1. δ′-SrSiO3, H substitutional on O (H_O) (site 3 of 6), 1-in-24 replacement: AM05 total magnetic moment per cell 1.003 μ_B, largest local magnetic moment (spin contribution) 0.185 μ_B